Calculated properties

At the PET-OMat-S (machine-learned potential) level, LiCuSe in F4̄3m, #216 shows an arithmetic mean of the Voigt and Reuss shear moduli of 25.96 GPa, a Hill-averaged Young's modulus of 69.01 GPa, a second-order elastic constant C11 of 91.03 GPa, a second-order elastic constant C12 of 55.56 GPa, a second-order elastic constant C44 of 33.51 GPa and a VRH Poisson's ratio of 0.329.

According to PBEsol, NiAg₄Cu₂ in I4/mmm, #139 has a second-order elastic constant C33 of 133.4 GPa, a second-order elastic constant C44 of 69.66 GPa, a VRH Poisson's ratio of 0.354, a longitudinal wave speed c_L in a polycrystal of 4.323 km s⁻¹, a speed of sound (shear waves, polycrystal) of 2.056 km s⁻¹ and a θ_D^el of 277.0 K.